Crystal & Case & Theory & Remark & Result \\
\hline
(001)-(2×1) surface of Si0.75Ge0.25 strained to silicon (−1.0%), hydrogen-terminated away from the reaction site & reaction SiHCl3(g) → SiHCl2* + Cl* (dissociative adsorption; SiHCl2 goes to the Ge atom and Cl to the Si atom) at the two atoms of one dimer (bare Si and bare Ge), surface supercell of 2.36 nm² & transition-state theory on RPBE//r2SCAN+rVV10 & r2SCAN+rVV10 missed its lab check on barriers; one random arrangement of the alloy & log10(rate/s⁻¹) per free site from the gas at 1 Torr, 400 °C -3.7; log10(rate/s⁻¹) per free site from the gas at 1 Torr, 600 °C -2.6; log10(rate/s⁻¹) per free site from the gas at 1 Torr, 800 °C -1.8; log10(rate/s⁻¹) per free site from the gas at 1 Torr, 1000 °C -1.3 \\
amorphous SiO2 with 4.1 F per nm² & etch step (*O)2SiF2 + HF(g) → (*O)SiF3 + *OH (HF breaking the Si-O back bond), at the Si that starts bonded to F at 1.56, F at 1.58, O at 1.60 and O at 1.61 Å, whose 1.61 Å bond breaks, 1.45 nm² cell & transition-state theory on RPBE//r2SCAN+rVV10 & r2SCAN+rVV10 missed its lab check on barriers; one patch of a glass that a learned potential made; one site of one small amorphous model; the surface is metastable, as it has a lower form & log10(r/s⁻¹) for barrier crossing per vacant site from the gas at 1 Torr and 25 °C -15.6; log10(r/s⁻¹) for barrier crossing per vacant site from the gas at 1 Torr and 250 °C -7.9; log10(r/s⁻¹) for barrier crossing per vacant site from the gas at 1 Torr and 600 °C -3.8 \\
H/Si(001)-(2×1) with ε∥ = +1.5% & reaction SiH4(g) + H* → SiH3* + H2(g) (exchange with a surface group; the molecule's Si atom gives one of its own H atoms to the leaving group, and takes the surface's) at a surface Si atom, surface supercell of 2.44 nm² & transition-state theory on RPBE//r2SCAN+rVV10 & not checked against measurements & log10(rate/s⁻¹) per free site from the gas at 1 Torr, 400 °C -12.5; log10(rate/s⁻¹) per free site from the gas at 1 Torr, 600 °C -8.3; log10(rate/s⁻¹) per free site from the gas at 1 Torr, 800 °C -5.6; log10(rate/s⁻¹) per free site from the gas at 1 Torr, 1000 °C -3.8 \\
β-Si3N4(0001) with 6.0 OH and 6.0 NH per nm² & etch step (*N)2(*NH)Si(OH) + HCl(g) → (*N)(*NH)SiCl(OH) + *NH (HCl breaking the Si-N back bond (to *N)), 1.50 nm² cell & transition-state theory on RPBE//r2SCAN+rVV10 & r2SCAN+rVV10 missed its lab check on barriers; the surface is metastable, as it has a lower form & log10(r/s⁻¹) for barrier crossing per vacant site from the gas at 1 Torr and 25 °C -59.2; log10(r/s⁻¹) for barrier crossing per vacant site from the gas at 1 Torr and 250 °C -32.8; log10(r/s⁻¹) for barrier crossing per vacant site from the gas at 1 Torr and 600 °C -18.7 \\
otherwise H-covered 4H-SiC(000-1) with bilayer steps & reaction NH3(g) → NH2* + H* (dissociative adsorption; NH2 goes to the Si atom and H to the C atom) at an atom of a step's edge and a top atom bonded to it (bare Si and bare C), 2.62 nm² cell & transition-state theory on ωB97M-V//r2SCAN+rVV10 & r2SCAN+rVV10 missed its lab check on barriers & log10(rate/s⁻¹) per free site from the gas at 1 Torr, 1350 °C 4.7; log10(rate/s⁻¹) per free site from the gas at 1 Torr, 1600 °C 4.5; log10[k(1100 °C)/s⁻¹], starting from the adsorbed state 10.9; log10[k(1350 °C)/s⁻¹], starting from the adsorbed state 11.3; log10[k(1600 °C)/s⁻¹], starting from the adsorbed state 11.5 \\
H-terminated Si(001)-(2×1) & reaction SiH4(g) + H* → SiH3* + H2(g) (exchange with a surface group; the two bonds swap partners) at a surface Ge atom next to Si, surface supercell of 2.36 nm² & transition-state theory on r2SCAN+rVV10 & not checked against measurements & log10(rate/s⁻¹) per free site from the gas at 1 Torr, 400 °C -12.8; log10(rate/s⁻¹) per free site from the gas at 1 Torr, 600 °C -8.9; log10(rate/s⁻¹) per free site from the gas at 1 Torr, 800 °C -6.5; log10(rate/s⁻¹) per free site from the gas at 1 Torr, 1000 °C -4.8 \\
NiCl2(10-14) & ligand transfer Cl* + HI → I* + HCl, which hands I to a top Ni atom (originally bonded to 5 Cl), 1.44 nm² cell & transition-state theory on HSE06-D3(BJ)//r2SCAN+rVV10 & r2SCAN+rVV10 missed its lab check on barriers; the saddle may be that of another motion & log10(rate/s⁻¹) per free site, from the gas at 1 Torr and 150 °C -5.1; log10(rate/s⁻¹) per free site, from the gas at 1 Torr and 250 °C -3.7; log10(rate/s⁻¹) per free site, from the gas at 1 Torr and 350 °C -2.7; log10 of the kinetic constant in s⁻¹ for the adsorbed molecule passing over the barrier at 150 °C -0.2; log10 of the kinetic constant in s⁻¹ for the adsorbed molecule passing over the barrier at 250 °C 2.1; log10 of the kinetic constant in s⁻¹ for the adsorbed molecule passing over the barrier at 350 °C 3.6 \\
clean Ge(001)-2×1 & reaction Si3H8(g) → SiH(SiH3)2* + H* (dissociative adsorption) at the two atoms of one dimer (bare Ge and bare Ge), 2.56 nm² cell & transition-state theory on RPBE//r2SCAN+rVV10 & r2SCAN+rVV10 missed its lab check on barriers & log10(rate/s⁻¹) per free site from the gas at 1 Torr, 300 °C -6.9; log10(rate/s⁻¹) per free site from the gas at 1 Torr, 400 °C -5.9; log10(rate/s⁻¹) per free site from the gas at 1 Torr, 500 °C -5.1 \\
clean GaAs(001)-c(4×4)α surface & reaction CBr4(g) → CBr3* + Br* (dissociative adsorption; CBr3 goes to the As atom and Br to the Ga atom) at the two atoms of one dimer (bare Ga and bare As), dimer in the middle position of its block, in-plane cell area 1.28 nm² & transition-state theory on rev-vdW-DF2//r2SCAN+rVV10 & r2SCAN+rVV10 missed its lab check on barriers & log10(rate/s⁻¹) per free site from the gas at 1 Torr, 400 °C 4.1; log10(rate/s⁻¹) per free site from the gas at 1 Torr, 550 °C 3.7; log10(rate/s⁻¹) per free site from the gas at 1 Torr, 700 °C 3.4; log10[k(400 °C)/s⁻¹], starting from the adsorbed state 10.7; log10[k(550 °C)/s⁻¹], starting from the adsorbed state 11.1; log10[k(700 °C)/s⁻¹], starting from the adsorbed state 11.3 \\
Mo(110), with half a layer of O in threefold hollows (2×1) & reaction H2 → H* + H* (dissociative adsorption), 1.12 nm² cell & transition-state theory on r2SCAN+rVV10 & this method missed its lab check on barriers & log10(rate/s⁻¹) per free site from the gas at 1 Torr, 100 °C 5.3; log10(rate/s⁻¹) per free site from the gas at 1 Torr, 200 °C 4.9; log10(rate/s⁻¹) per free site from the gas at 1 Torr, 300 °C 4.8; log10(rate/s⁻¹) per free site from the gas at 1 Torr, 400 °C 4.6 \\
monolayer MoS2, with one top S in 16 missing & etch step CCl4(g) → CCl3 (near the surface, with no covalent bond to it) + Cl (on 3 Mo) (CCl4 breaking its C-Cl bond), cell area 1.40 nm² & transition-state theory on r2SCAN+rVV10 & not checked against measurements; the path was followed in a higher electronic state & log10(rate/s⁻¹) per free site, from the gas at 1 Torr and 25 °C 0.7; log10(rate/s⁻¹) per free site, from the gas at 1 Torr and 250 °C 1.2; log10(rate/s⁻¹) per free site, from the gas at 1 Torr and 600 °C 1.6; log10 of the kinetic constant in s⁻¹ for the adsorbed molecule passing over the barrier at 25 °C 5.5; log10 of the kinetic constant in s⁻¹ for the adsorbed molecule passing over the barrier at 250 °C 8.4; log10 of the kinetic constant in s⁻¹ for the adsorbed molecule passing over the barrier at 600 °C 9.9 \\
H-terminated InP(001)-(2×2) & reaction GaCH3(g) + H* → GaH(CH3)* (insertion in a surface bond) at a surface P atom, one H adsorbed on each dimer, 1.39 nm² slab cell & transition-state theory on r2SCAN+rVV10 & not checked against measurements & log10(rate/s⁻¹) per free site from the gas at 1 Torr, 700 °C 4.6; log10[k(400 °C)/s⁻¹], starting from the adsorbed state 10.4; log10[k(550 °C)/s⁻¹], starting from the adsorbed state 10.8; log10[k(700 °C)/s⁻¹], starting from the adsorbed state 11.1 \\